Relaxed structures from a DFT study of the Pd adatom on Si-terminated MnP-type PdSi(100)

They can include metastable forms and reference structures, such as a clean host or a free molecule. Learned potentials proposed many of the starting structures, and made any amorphous part.

A slab (Pd49Si42), relaxed in r2SCAN with the first 42 atoms held:
91
Lattice="10.3501 -6.1305 0 10.3501 6.1305 0 0 0 24" pbc="T T F"
Pd 7.763 -4.237 6.533
Pd 11.213 -4.237 6.533
Pd 6.038 -1.894 6.5
Pd 9.488 -1.894 6.5
Pd 12.938 -1.894 6.5
Pd 16.388 -1.894 6.5
Pd 4.313 1.894 6.533
Pd 7.763 1.894 6.533
Pd 11.213 1.894 6.533
Pd 14.663 1.894 6.533
Pd 9.488 4.237 6.5
Pd 12.938 4.237 6.5
Si 0.862 -0.443 7.499
Si 4.313 -0.443 7.499
Si 7.763 -0.443 7.499
Si 11.213 -0.443 7.499
Si 14.663 -0.443 7.499
Si 18.113 -0.443 7.499
Si 6.038 -3.508 8.326
Si 9.488 -3.508 8.326
Si 12.938 -3.508 8.326
Si 6.038 2.622 8.326
Si 9.488 2.622 8.326
Si 12.938 2.622 8.326
Pd 11.213 -4.959 9.325
Pd 2.587 -1.171 9.292
Pd 6.038 -1.171 9.292
Pd 9.488 -1.171 9.292
Pd 12.938 -1.171 9.292
Pd 16.388 -1.171 9.292
Pd 4.313 1.171 9.325
Pd 7.763 1.171 9.325
Pd 11.213 1.171 9.325
Pd 14.663 1.171 9.325
Pd 18.113 1.171 9.325
Pd 9.488 4.959 9.292
Si 7.763 -2.622 10.29
Si 11.213 -2.622 10.29
Si 14.663 -2.622 10.29
Si 7.763 3.508 10.29
Si 11.213 3.508 10.29
Si 14.663 3.508 10.29
Si 9.497 0.447 11.149
Si 2.592 0.404 11.164
Si 6.031 0.412 11.171
Si 12.946 0.417 11.156
Si 16.398 0.417 11.164
Si 19.844 0.408 11.168
Pd 6 -1.931 12.05
Pd 9.498 -1.896 12.007
Pd 7.763 -4.238 12.089
Pd 11.237 -4.232 12.078
Pd 12.936 -1.913 12.1
Pd 16.418 -1.93 12.072
Pd 4.319 1.871 12.112
Pd 7.764 1.889 12.081
Pd 11.23 1.861 12.13
Pd 14.647 1.883 12.09
Pd 9.479 4.208 12.084
Pd 12.963 4.203 12.086
Si 0.856 -0.455 13.101
Si 7.73 -0.41 13.06
Si 14.748 -0.392 13.057
Si 4.299 -0.46 13.204
Si 11.204 -0.489 13.171
Si 18.114 -0.422 13.22
Si 9.492 -3.47 13.831
Si 12.837 -3.495 14.016
Si 6.232 -3.44 14.032
Si 5.967 2.591 14
Si 9.483 2.582 13.984
Si 12.945 2.553 14.025
Pd 11.105 -4.951 14.835
Pd 9.288 -1.22 14.762
Pd 6.084 -1.111 14.76
Pd 13.263 -1.024 14.821
Pd 2.492 -1.204 14.864
Pd 16.34 -1.165 14.865
Pd 11.19 1.143 14.947
Pd 4.192 1.252 14.908
Pd 7.726 1.271 14.852
Pd 18.289 1.284 14.903
Pd 14.829 1.352 14.853
Pd 9.492 4.876 14.903
Si 4.362 -2.498 15.623
Si 11.197 3.425 15.8
Si 7.714 3.509 15.765
Si 14.76 -2.643 15.906
Si 11.214 -1.058 16.083
Si 9.956 -3.247 16.217
Pd 12.453 -3.08 16.41

A slab (Pd49Si42), relaxed in r2SCAN with the first 42 atoms held:
91
Lattice="10.3501 -6.1305 0 10.3501 6.1305 0 0 0 24" pbc="T T F"
Pd 7.763 -4.237 6.533
Pd 11.213 -4.237 6.533
Pd 6.038 -1.894 6.5
Pd 9.488 -1.894 6.5
Pd 12.938 -1.894 6.5
Pd 16.388 -1.894 6.5
Pd 4.313 1.894 6.533
Pd 7.763 1.894 6.533
Pd 11.213 1.894 6.533
Pd 14.663 1.894 6.533
Pd 9.488 4.237 6.5
Pd 12.938 4.237 6.5
Si 0.862 -0.443 7.499
Si 4.313 -0.443 7.499
Si 7.763 -0.443 7.499
Si 11.213 -0.443 7.499
Si 14.663 -0.443 7.499
Si 18.113 -0.443 7.499
Si 6.038 -3.508 8.326
Si 9.488 -3.508 8.326
Si 12.938 -3.508 8.326
Si 6.038 2.622 8.326
Si 9.488 2.622 8.326
Si 12.938 2.622 8.326
Pd 11.213 -4.959 9.325
Pd 2.587 -1.171 9.292
Pd 6.038 -1.171 9.292
Pd 9.488 -1.171 9.292
Pd 12.938 -1.171 9.292
Pd 16.388 -1.171 9.292
Pd 4.313 1.171 9.325
Pd 7.763 1.171 9.325
Pd 11.213 1.171 9.325
Pd 14.663 1.171 9.325
Pd 18.113 1.171 9.325
Pd 9.488 4.959 9.292
Si 7.763 -2.622 10.29
Si 11.213 -2.622 10.29
Si 14.663 -2.622 10.29
Si 7.763 3.508 10.29
Si 11.213 3.508 10.29
Si 14.663 3.508 10.29
Si 2.576 0.416 11.173
Si 6.018 0.42 11.167
Si 9.493 0.421 11.16
Si 12.942 0.419 11.156
Si 16.41 0.423 11.156
Si 19.834 0.413 11.165
Pd 7.77 -4.237 12.094
Pd 11.193 -4.225 12.076
Pd 5.993 -1.918 12.065
Pd 9.502 -1.905 12.088
Pd 12.927 -1.922 12.085
Pd 16.426 -1.935 12.059
Pd 4.3 1.884 12.106
Pd 7.772 1.886 12.082
Pd 11.222 1.871 12.115
Pd 14.655 1.891 12.081
Pd 9.474 4.197 12.075
Pd 12.967 4.211 12.088
Si 7.715 -0.399 13.046
Si 14.745 -0.385 13.025
Si 11.24 -0.477 13.143
Si 0.852 -0.446 13.094
Si 18.124 -0.463 13.178
Si 4.312 -0.446 13.225
Si 6.136 -3.499 13.97
Si 12.825 -3.497 13.972
Si 9.552 -3.445 14.048
Si 5.954 2.605 13.977
Si 9.495 2.574 13.978
Si 12.931 2.573 14.004
Pd 11.158 -4.965 14.811
Pd 16.307 -1.15 14.844
Pd 13.309 -1.016 14.814
Pd 2.506 -1.223 14.877
Pd 6.177 -1.162 14.863
Pd 9.231 -1.13 14.865
Pd 11.211 1.129 14.919
Pd 18.197 1.228 14.876
Pd 4.183 1.27 14.907
Pd 7.709 1.31 14.86
Pd 14.752 1.353 14.866
Pd 9.534 4.889 14.881
Si 4.372 -2.507 15.693
Si 7.712 3.566 15.722
Si 11.202 3.404 15.806
Si 7.756 -2.714 15.883
Si 14.8 -2.653 15.941
Si 11.245 -1.118 16.004
Pd 12.517 -3.082 16.352

A slab (Pd49Si42), relaxed in r2SCAN with the first 42 atoms held:
91
Lattice="10.3501 -6.1305 0 10.3501 6.1305 0 0 0 24" pbc="T T F"
Pd 7.763 -4.237 6.533
Pd 11.213 -4.237 6.533
Pd 6.038 -1.894 6.5
Pd 9.488 -1.894 6.5
Pd 12.938 -1.894 6.5
Pd 16.388 -1.894 6.5
Pd 4.313 1.894 6.533
Pd 7.763 1.894 6.533
Pd 11.213 1.894 6.533
Pd 14.663 1.894 6.533
Pd 9.488 4.237 6.5
Pd 12.938 4.237 6.5
Si 0.862 -0.443 7.499
Si 4.313 -0.443 7.499
Si 7.763 -0.443 7.499
Si 11.213 -0.443 7.499
Si 14.663 -0.443 7.499
Si 18.113 -0.443 7.499
Si 6.038 -3.508 8.326
Si 9.488 -3.508 8.326
Si 12.938 -3.508 8.326
Si 6.038 2.622 8.326
Si 9.488 2.622 8.326
Si 12.938 2.622 8.326
Pd 11.213 -4.959 9.325
Pd 2.587 -1.171 9.292
Pd 6.038 -1.171 9.292
Pd 9.488 -1.171 9.292
Pd 12.938 -1.171 9.292
Pd 16.388 -1.171 9.292
Pd 4.313 1.171 9.325
Pd 7.763 1.171 9.325
Pd 11.213 1.171 9.325
Pd 14.663 1.171 9.325
Pd 18.113 1.171 9.325
Pd 9.488 4.959 9.292
Si 7.763 -2.622 10.29
Si 11.213 -2.622 10.29
Si 14.663 -2.622 10.29
Si 7.763 3.508 10.29
Si 11.213 3.508 10.29
Si 14.663 3.508 10.29
Si 2.582 0.432 11.162
Si 6.02 0.416 11.164
Si 9.494 0.414 11.169
Si 12.93 0.414 11.169
Si 16.406 0.416 11.164
Si 19.843 0.431 11.163
Pd 7.76 -4.242 12.091
Pd 11.212 -4.225 12.107
Pd 6.037 -1.928 12.066
Pd 9.515 -1.914 12.118
Pd 12.908 -1.914 12.118
Pd 16.387 -1.927 12.065
Pd 4.315 1.888 12.09
Pd 7.763 1.877 12.081
Pd 11.212 1.904 12.083
Pd 14.662 1.876 12.081
Pd 9.438 4.21 12.058
Pd 12.987 4.211 12.057
Si 0.862 -0.498 13.029
Si 4.361 -0.422 13.146
Si 7.746 -0.42 13.086
Si 11.212 -0.42 13.148
Si 14.677 -0.421 13.086
Si 18.064 -0.422 13.146
Si 9.433 2.622 13.945
Si 12.992 2.624 13.943
Si 6.134 -3.516 13.977
Si 5.938 2.617 13.976
Si 9.694 -3.426 14.137
Si 12.729 -3.427 14.14
Pd 11.211 -5.193 14.837
Pd 11.214 1.31 14.846
Pd 2.685 -1.221 14.85
Pd 6.132 -1.156 14.865
Pd 16.291 -1.155 14.865
Pd 9.278 -1.039 14.901
Pd 13.143 -1.042 14.902
Pd 4.172 1.286 14.864
Pd 7.69 1.31 14.86
Pd 14.731 1.308 14.86
Pd 18.253 1.286 14.864
Pd 9.388 4.909 14.851
Si 11.212 3.626 15.703
Si 7.776 -2.65 15.847
Si 14.649 -2.651 15.848
Si 4.42 -2.594 15.757
Si 7.653 3.537 15.758
Pd 11.209 -2.743 15.944
Si 11.211 -0.463 16.328

A slab (Pd49Si42), relaxed in r2SCAN with the first 42 atoms held:
91
Lattice="10.3501 -6.1305 0 10.3501 6.1305 0 0 0 24" pbc="T T F"
Pd 7.763 -4.237 6.533
Pd 11.213 -4.237 6.533
Pd 6.038 -1.894 6.5
Pd 9.488 -1.894 6.5
Pd 12.938 -1.894 6.5
Pd 16.388 -1.894 6.5
Pd 4.313 1.894 6.533
Pd 7.763 1.894 6.533
Pd 11.213 1.894 6.533
Pd 14.663 1.894 6.533
Pd 9.488 4.237 6.5
Pd 12.938 4.237 6.5
Si 0.862 -0.443 7.499
Si 4.313 -0.443 7.499
Si 7.763 -0.443 7.499
Si 11.213 -0.443 7.499
Si 14.663 -0.443 7.499
Si 18.113 -0.443 7.499
Si 6.038 -3.508 8.326
Si 9.488 -3.508 8.326
Si 12.938 -3.508 8.326
Si 6.038 2.622 8.326
Si 9.488 2.622 8.326
Si 12.938 2.622 8.326
Pd 11.213 -4.959 9.325
Pd 2.587 -1.171 9.292
Pd 6.038 -1.171 9.292
Pd 9.488 -1.171 9.292
Pd 12.938 -1.171 9.292
Pd 16.388 -1.171 9.292
Pd 4.313 1.171 9.325
Pd 7.763 1.171 9.325
Pd 11.213 1.171 9.325
Pd 14.663 1.171 9.325
Pd 18.113 1.171 9.325
Pd 9.488 4.959 9.292
Si 7.763 -2.622 10.29
Si 11.213 -2.622 10.29
Si 14.663 -2.622 10.29
Si 7.763 3.508 10.29
Si 11.213 3.508 10.29
Si 14.663 3.508 10.29
Si 2.599 0.41 11.169
Si 6.029 0.413 11.171
Si 9.497 0.439 11.155
Si 12.931 0.403 11.178
Si 16.38 0.42 11.159
Si 19.83 0.411 11.164
Pd 9.505 -1.905 11.999
Pd 7.747 -4.23 12.084
Pd 11.224 -4.242 12.085
Pd 6.018 -1.914 12.115
Pd 12.925 -1.935 12.082
Pd 16.368 -1.909 12.081
Pd 4.316 1.868 12.104
Pd 7.752 1.894 12.082
Pd 11.225 1.885 12.08
Pd 14.651 1.872 12.082
Pd 9.472 4.208 12.071
Pd 12.973 4.221 12.095
Si 0.84 -0.455 13.103
Si 7.784 -0.414 13.089
Si 18.098 -0.425 13.137
Si 4.357 -0.452 13.241
Si 11.201 -0.47 13.211
Si 14.663 -0.423 13.151
Si 9.467 -3.445 13.859
Si 6.149 -3.547 14.019
Si 12.818 -3.528 14.001
Si 5.992 2.628 13.998
Si 9.47 2.604 13.97
Si 12.933 2.613 13.988
Pd 11.024 -4.953 14.836
Pd 9.395 -1.125 14.79
Pd 13.046 -1.081 14.766
Pd 2.526 -1.156 14.866
Pd 6.236 -1.22 14.911
Pd 16.401 -1.149 14.877
Pd 18.238 1.239 14.905
Pd 4.242 1.292 14.89
Pd 7.735 1.288 14.871
Pd 11.205 1.283 14.867
Pd 14.702 1.337 14.876
Pd 9.43 4.906 14.88
Si 4.348 -2.484 15.686
Si 14.704 -2.513 15.832
Si 7.727 3.502 15.815
Si 11.17 3.524 15.779
Si 7.883 -2.669 15.962
Si 10.215 -3.053 16.234
Pd 12.589 -3.368 16.41

A slab (Pd49Si42), relaxed in r2SCAN with the first 42 atoms held:
91
Lattice="10.3501 -6.1305 0 10.3501 6.1305 0 0 0 24" pbc="T T F"
Pd 7.763 -4.237 6.533
Pd 11.213 -4.237 6.533
Pd 6.038 -1.894 6.5
Pd 9.488 -1.894 6.5
Pd 12.938 -1.894 6.5
Pd 16.388 -1.894 6.5
Pd 4.313 1.894 6.533
Pd 7.763 1.894 6.533
Pd 11.213 1.894 6.533
Pd 14.663 1.894 6.533
Pd 9.488 4.237 6.5
Pd 12.938 4.237 6.5
Si 0.862 -0.443 7.499
Si 4.313 -0.443 7.499
Si 7.763 -0.443 7.499
Si 11.213 -0.443 7.499
Si 14.663 -0.443 7.499
Si 18.113 -0.443 7.499
Si 6.038 -3.508 8.326
Si 9.488 -3.508 8.326
Si 12.938 -3.508 8.326
Si 6.038 2.622 8.326
Si 9.488 2.622 8.326
Si 12.938 2.622 8.326
Pd 11.213 -4.959 9.325
Pd 2.587 -1.171 9.292
Pd 6.038 -1.171 9.292
Pd 9.488 -1.171 9.292
Pd 12.938 -1.171 9.292
Pd 16.388 -1.171 9.292
Pd 4.313 1.171 9.325
Pd 7.763 1.171 9.325
Pd 11.213 1.171 9.325
Pd 14.663 1.171 9.325
Pd 18.113 1.171 9.325
Pd 9.488 4.959 9.292
Si 7.763 -2.622 10.29
Si 11.213 -2.622 10.29
Si 14.663 -2.622 10.29
Si 7.763 3.508 10.29
Si 11.213 3.508 10.29
Si 14.663 3.508 10.29
Si 2.579 0.416 11.16
Si 6.07 0.412 11.161
Si 9.514 0.427 11.163
Si 12.927 0.413 11.177
Si 16.364 0.437 11.154
Si 19.843 0.416 11.166
Pd 16.359 -1.92 11.991
Pd 11.212 -4.258 12.113
Pd 7.779 -4.245 12.082
Pd 6.066 -1.938 12.053
Pd 9.502 -1.903 12.081
Pd 12.961 -1.941 12.076
Pd 4.307 1.88 12.081
Pd 7.8 1.903 12.09
Pd 11.224 1.899 12.102
Pd 14.638 1.888 12.095
Pd 9.511 4.227 12.128
Pd 12.912 4.227 12.101
Si 4.375 -0.433 13.05
Si 7.752 -0.437 13.134
Si 18.057 -0.414 13.057
Si 0.851 -0.465 13.18
Si 11.243 -0.453 13.173
Si 14.67 -0.463 13.179
Si 6.102 2.673 13.872
Si 13.034 -3.584 13.973
Si 9.492 -3.501 13.988
Si 16.335 2.581 13.96
Si 9.487 2.627 14.061
Si 12.845 2.686 14.067
Pd 12.911 -1.175 14.793
Pd 16.451 -1.106 14.774
Pd 4.524 1.216 14.83
Pd 11.18 1.199 14.848
Pd 11.211 -4.907 14.881
Pd 5.977 -1.235 14.866
Pd 9.418 -1.176 14.879
Pd 2.852 -1.132 14.89
Pd 7.739 1.225 14.882
Pd 14.576 1.255 14.869
Pd 18.098 1.296 14.857
Pd 9.085 4.879 14.942
Si 7.699 -2.616 15.771
Si 11.141 -2.502 15.809
Si 14.708 3.422 15.873
Si 11.148 5.155 15.931
Si 7.499 3.384 15.989
Si 15.456 -2.894 16.184
Pd 13.177 -3.477 16.403

A slab (Pd49Si42), relaxed in r2SCAN with the first 42 atoms held:
91
Lattice="10.3501 -6.1305 0 10.3501 6.1305 0 0 0 24" pbc="T T F"
Pd 7.763 -4.237 6.533
Pd 11.213 -4.237 6.533
Pd 6.038 -1.894 6.5
Pd 9.488 -1.894 6.5
Pd 12.938 -1.894 6.5
Pd 16.388 -1.894 6.5
Pd 4.313 1.894 6.533
Pd 7.763 1.894 6.533
Pd 11.213 1.894 6.533
Pd 14.663 1.894 6.533
Pd 9.488 4.237 6.5
Pd 12.938 4.237 6.5
Si 0.862 -0.443 7.499
Si 4.313 -0.443 7.499
Si 7.763 -0.443 7.499
Si 11.213 -0.443 7.499
Si 14.663 -0.443 7.499
Si 18.113 -0.443 7.499
Si 6.038 -3.508 8.326
Si 9.488 -3.508 8.326
Si 12.938 -3.508 8.326
Si 6.038 2.622 8.326
Si 9.488 2.622 8.326
Si 12.938 2.622 8.326
Pd 11.213 -4.959 9.325
Pd 2.587 -1.171 9.292
Pd 6.038 -1.171 9.292
Pd 9.488 -1.171 9.292
Pd 12.938 -1.171 9.292
Pd 16.388 -1.171 9.292
Pd 4.313 1.171 9.325
Pd 7.763 1.171 9.325
Pd 11.213 1.171 9.325
Pd 14.663 1.171 9.325
Pd 18.113 1.171 9.325
Pd 9.488 4.959 9.292
Si 7.763 -2.622 10.29
Si 11.213 -2.622 10.29
Si 14.663 -2.622 10.29
Si 7.763 3.508 10.29
Si 11.213 3.508 10.29
Si 14.663 3.508 10.29
Si 6.06 0.44 11.146
Si 2.606 0.408 11.188
Si 9.481 0.415 11.169
Si 12.929 0.447 11.151
Si 16.374 0.398 11.171
Si 19.828 0.416 11.16
Pd 6.097 -1.891 12.001
Pd 12.942 -1.892 11.995
Pd 7.763 -4.277 12.103
Pd 11.2 -4.241 12.087
Pd 9.485 -1.938 12.114
Pd 16.376 -1.913 12.138
Pd 4.347 1.873 12.125
Pd 7.767 1.886 12.098
Pd 11.197 1.909 12.075
Pd 14.666 1.912 12.076
Pd 9.43 4.222 12.06
Pd 12.929 4.218 12.152
Si 0.851 -0.462 13.075
Si 4.38 -0.522 13.127
Si 11.197 -0.453 13.145
Si 7.869 -0.402 13.148
Si 14.626 -0.37 13.139
Si 18.022 -0.485 13.251
Si 12.938 -3.476 13.828
Si 6.014 -3.419 13.854
Si 9.429 -3.61 14.035
Si 12.812 2.535 13.956
Si 9.57 2.723 14.004
Si 5.905 2.531 14.104
Pd 11.29 -4.958 14.817
Pd 12.938 -1.158 14.803
Pd 6.302 -1.094 14.787
Pd 11.124 1.18 14.832
Pd 9.452 5.034 14.779
Pd 16.092 -1.272 14.944
Pd 4.095 1.056 14.898
Pd 17.907 1.244 14.909
Pd 7.844 1.365 14.865
Pd 14.67 1.363 14.878
Pd 9.564 -1.288 14.966
Pd 3.686 -1.914 15.104
Si 7.698 3.672 15.633
Si 14.383 -2.779 15.934
Si 11.373 -2.697 15.857
Si 7.829 -2.614 15.893
Si 2.316 -0.3 16.11
Si 5.593 -3.214 16.31
Pd 12.813 -4.205 17.009

A slab (Pd49Si42), relaxed in r2SCAN with the first 42 atoms held:
91
Lattice="10.3501 -6.1305 0 10.3501 6.1305 0 0 0 24" pbc="T T F"
Pd 7.763 -4.237 6.533
Pd 11.213 -4.237 6.533
Pd 6.038 -1.894 6.5
Pd 9.488 -1.894 6.5
Pd 12.938 -1.894 6.5
Pd 16.388 -1.894 6.5
Pd 4.313 1.894 6.533
Pd 7.763 1.894 6.533
Pd 11.213 1.894 6.533
Pd 14.663 1.894 6.533
Pd 9.488 4.237 6.5
Pd 12.938 4.237 6.5
Si 0.862 -0.443 7.499
Si 4.313 -0.443 7.499
Si 7.763 -0.443 7.499
Si 11.213 -0.443 7.499
Si 14.663 -0.443 7.499
Si 18.113 -0.443 7.499
Si 6.038 -3.508 8.326
Si 9.488 -3.508 8.326
Si 12.938 -3.508 8.326
Si 6.038 2.622 8.326
Si 9.488 2.622 8.326
Si 12.938 2.622 8.326
Pd 11.213 -4.959 9.325
Pd 2.587 -1.171 9.292
Pd 6.038 -1.171 9.292
Pd 9.488 -1.171 9.292
Pd 12.938 -1.171 9.292
Pd 16.388 -1.171 9.292
Pd 4.313 1.171 9.325
Pd 7.763 1.171 9.325
Pd 11.213 1.171 9.325
Pd 14.663 1.171 9.325
Pd 18.113 1.171 9.325
Pd 9.488 4.959 9.292
Si 7.763 -2.622 10.29
Si 11.213 -2.622 10.29
Si 14.663 -2.622 10.29
Si 7.763 3.508 10.29
Si 11.213 3.508 10.29
Si 14.663 3.508 10.29
Si 2.576 0.41 11.169
Si 6.046 0.412 11.164
Si 9.495 0.42 11.158
Si 12.944 0.403 11.179
Si 16.379 0.438 11.155
Si 19.846 0.413 11.171
Pd 16.37 -1.905 11.999
Pd 11.209 -4.262 12.104
Pd 7.774 -4.236 12.082
Pd 6.054 -1.922 12.071
Pd 9.509 -1.909 12.08
Pd 12.951 -1.936 12.082
Pd 4.3 1.888 12.085
Pd 7.779 1.901 12.084
Pd 11.224 1.872 12.082
Pd 14.65 1.884 12.08
Pd 9.508 4.216 12.115
Pd 12.904 4.221 12.095
Si 4.336 -0.455 13.103
Si 7.779 -0.424 13.135
Si 18.092 -0.414 13.089
Si 0.819 -0.452 13.239
Si 14.674 -0.47 13.211
Si 11.213 -0.423 13.151
Si 6.06 2.685 13.859
Si 6.058 -3.526 13.97
Si 9.534 -3.502 13.996
Si 13.056 -3.53 14
Si 9.377 2.584 14.018
Si 12.945 2.613 13.988
Pd 12.829 -1.083 14.767
Pd 16.481 -1.124 14.79
Pd 4.502 1.177 14.835
Pd 11.281 -4.841 14.89
Pd 2.65 -1.155 14.866
Pd 6.101 -1.224 14.88
Pd 9.474 -1.15 14.878
Pd 7.639 1.239 14.905
Pd 11.175 1.338 14.875
Pd 14.673 1.284 14.868
Pd 18.142 1.288 14.871
Pd 9.292 4.91 14.911
Si 11.179 3.647 15.686
Si 7.8 -2.631 15.818
Si 11.17 -2.516 15.831
Si 14.709 3.527 15.778
Si 7.643 3.462 15.962
Si 5.308 3.081 16.232
Pd 13.286 -3.37 16.41

A slab (Pd49Si42), relaxed in r2SCAN with the first 42 atoms held:
91
Lattice="10.3501 -6.1305 0 10.3501 6.1305 0 0 0 24" pbc="T T F"
Pd 7.763 -4.237 6.533
Pd 11.213 -4.237 6.533
Pd 6.038 -1.894 6.5
Pd 9.488 -1.894 6.5
Pd 12.938 -1.894 6.5
Pd 16.388 -1.894 6.5
Pd 4.313 1.894 6.533
Pd 7.763 1.894 6.533
Pd 11.213 1.894 6.533
Pd 14.663 1.894 6.533
Pd 9.488 4.237 6.5
Pd 12.938 4.237 6.5
Si 0.862 -0.443 7.499
Si 4.313 -0.443 7.499
Si 7.763 -0.443 7.499
Si 11.213 -0.443 7.499
Si 14.663 -0.443 7.499
Si 18.113 -0.443 7.499
Si 6.038 -3.508 8.326
Si 9.488 -3.508 8.326
Si 12.938 -3.508 8.326
Si 6.038 2.622 8.326
Si 9.488 2.622 8.326
Si 12.938 2.622 8.326
Pd 11.213 -4.959 9.325
Pd 2.587 -1.171 9.292
Pd 6.038 -1.171 9.292
Pd 9.488 -1.171 9.292
Pd 12.938 -1.171 9.292
Pd 16.388 -1.171 9.292
Pd 4.313 1.171 9.325
Pd 7.763 1.171 9.325
Pd 11.213 1.171 9.325
Pd 14.663 1.171 9.325
Pd 18.113 1.171 9.325
Pd 9.488 4.959 9.292
Si 7.763 -2.622 10.29
Si 11.213 -2.622 10.29
Si 14.663 -2.622 10.29
Si 7.763 3.508 10.29
Si 11.213 3.508 10.29
Si 14.663 3.508 10.29
Si 6.064 0.407 11.148
Si 16.361 0.407 11.148
Si 2.617 0.419 11.158
Si 9.485 0.442 11.156
Si 12.94 0.442 11.156
Si 19.809 0.42 11.157
Pd 9.477 -1.913 12.044
Pd 12.949 -1.912 12.045
Pd 7.712 -4.255 12.092
Pd 5.989 -1.921 12.075
Pd 16.436 -1.921 12.075
Pd 4.364 1.875 12.092
Pd 7.76 1.895 12.088
Pd 11.213 1.887 12.119
Pd 14.666 1.895 12.087
Pd 9.496 4.215 12.102
Pd 12.929 4.214 12.103
Pd 11.214 -4.219 12.155
Si 0.863 -0.335 13.049
Si 11.213 -0.486 13.116
Si 7.729 -0.379 13.061
Si 14.697 -0.378 13.061
Si 4.291 -0.507 13.197
Si 18.135 -0.507 13.197
Si 9.493 -3.581 13.813
Si 12.934 -3.581 13.813
Si 6.037 -3.551 14.02
Si 6.038 2.578 14.02
Si 12.738 2.65 14.079
Si 9.688 2.65 14.079
Pd 6.159 -1.16 14.823
Pd 16.267 -1.16 14.822
Pd 2.352 -1.086 14.83
Pd 9.194 -1.149 14.826
Pd 13.233 -1.149 14.828
Pd 9.723 5.045 14.83
Pd 11.213 0.972 14.913
Pd 4.289 1.169 14.865
Pd 18.137 1.171 14.864
Pd 7.867 1.374 14.865
Pd 14.558 1.375 14.864
Si 4.231 -2.394 15.595
Si 7.844 3.735 15.595
Si 11.214 -5.518 15.844
Si 7.628 -2.722 15.872
Si 14.798 -2.723 15.873
Si 11.213 -1.459 16.016
Pd 9.876 -3.524 16.114
Pd 12.55 -3.523 16.115

A slab (Pd49Si42), relaxed in r2SCAN with the first 42 atoms held:
91
Lattice="10.3501 -6.1305 0 10.3501 6.1305 0 0 0 24" pbc="T T F"
Pd 7.763 -4.237 6.533
Pd 11.213 -4.237 6.533
Pd 6.038 -1.894 6.5
Pd 9.488 -1.894 6.5
Pd 12.938 -1.894 6.5
Pd 16.388 -1.894 6.5
Pd 4.313 1.894 6.533
Pd 7.763 1.894 6.533
Pd 11.213 1.894 6.533
Pd 14.663 1.894 6.533
Pd 9.488 4.237 6.5
Pd 12.938 4.237 6.5
Si 0.862 -0.443 7.499
Si 4.313 -0.443 7.499
Si 7.763 -0.443 7.499
Si 11.213 -0.443 7.499
Si 14.663 -0.443 7.499
Si 18.113 -0.443 7.499
Si 6.038 -3.508 8.326
Si 9.488 -3.508 8.326
Si 12.938 -3.508 8.326
Si 6.038 2.622 8.326
Si 9.488 2.622 8.326
Si 12.938 2.622 8.326
Pd 11.213 -4.959 9.325
Pd 2.587 -1.171 9.292
Pd 6.038 -1.171 9.292
Pd 9.488 -1.171 9.292
Pd 12.938 -1.171 9.292
Pd 16.388 -1.171 9.292
Pd 4.313 1.171 9.325
Pd 7.763 1.171 9.325
Pd 11.213 1.171 9.325
Pd 14.663 1.171 9.325
Pd 18.113 1.171 9.325
Pd 9.488 4.959 9.292
Si 7.763 -2.622 10.29
Si 11.213 -2.622 10.29
Si 14.663 -2.622 10.29
Si 7.763 3.508 10.29
Si 11.213 3.508 10.29
Si 14.663 3.508 10.29
Si 2.602 0.428 11.154
Si 6.066 0.403 11.168
Si 9.474 0.426 11.174
Si 16.399 0.389 11.177
Si 19.803 0.419 11.154
Si 12.944 0.457 11.151
Pd 12.96 -1.897 11.983
Pd 7.748 -4.283 12.105
Pd 11.191 -4.221 12.061
Pd 6.076 -1.91 12.099
Pd 9.458 -1.91 12.092
Pd 16.414 -1.934 12.137
Pd 4.348 1.871 12.103
Pd 7.749 1.869 12.104
Pd 11.197 1.925 12.072
Pd 14.712 1.896 12.083
Pd 9.401 4.225 12.109
Pd 12.971 4.209 12.055
Si 0.843 -0.444 12.978
Si 4.317 -0.479 13.143
Si 11.232 -0.426 13.1
Si 14.665 -0.409 13.09
Si 7.808 -0.432 13.219
Si 18.06 -0.55 13.357
Si 12.959 -3.469 13.825
Si 6.031 -3.529 14.021
Si 9.507 -3.515 13.968
Si 12.835 2.639 13.959
Si 9.58 2.673 14.016
Si 5.953 2.533 14.095
Pd 11.253 -4.915 14.754
Pd 2.421 -1.201 14.813
Pd 13.003 -1.133 14.77
Pd 11.202 1.186 14.814
Pd 9.644 -1.259 14.922
Pd 16.099 -1.298 14.937
Pd 6.038 -1.162 14.875
Pd 4.178 1.16 14.889
Pd 7.844 1.333 14.884
Pd 14.577 1.309 14.853
Pd 18.135 1.266 14.886
Pd 9.722 4.963 14.911
Si 7.766 3.723 15.644
Si 7.804 -2.561 15.739
Si 14.573 3.583 15.7
Si 11.452 -2.643 15.871
Si 14.284 -2.785 15.99
Si 1.086 -0.264 16.607
Pd 12.641 -4.305 17.013
